Computed values

formula & space group & system & method & remark & result \\
\hline
ZnTaNbN$_4$ & Imma & - & GGA-PBEsol & - & mean Nb–neighbor distance (6 nearest neighbors) 2.089 Å \\
Pd2GeO6 & - & F substituting for O (next to 2 Ge and 1 Pd) in a sheet, 1 in 30 & GGA-PBEsol & - & electron affinity (EA) 6.23 eV \\
MgScPd$_4$Ga$_2$ & P4/mmm & Ag at the Pd position (AgPd), 1/16 substitution & HSE12 & - & electronic DOS in a window of about ±0.4 eV centered on the Fermi energy 0.320 states/eV per atom \\
Zr2AgIn & P4/mmm & (110) surface, 8.8 Å film & HSE & doubtful: it includes the strain energy of another functional's geometry & γ$_{surf}$ 1.51 J m⁻² \\
Sr$_3$CaIrO$_6$ & R$\bar{3}$c & F at the O position (FO), 1/24 substitution & MS0 & - & net spin magnetization integrated over the cell 3 Bohr magnetons; maximum spin magnetic moment on a single atom 0.603 Bohr magnetons \\
VNICl$_3$ & P$\bar{1}$ & isolated sheet, layer count 1 & DFT-LDA & - & calculated E$_{gap}$ 1.12 eV \\
Ir$_2$CoAl$_3$ & P4/mmm & neutral vacant Ir site (VIr), 24-atom supercell, referenced to the pure elements & r²SCAN & - & formation enthalpy 2.22 eV \\
Ni$_8$PdAuSn$_2$ & P$\bar{1}$ & - & r²SCAN & - & formation energy -0.03 eV atom⁻¹ \\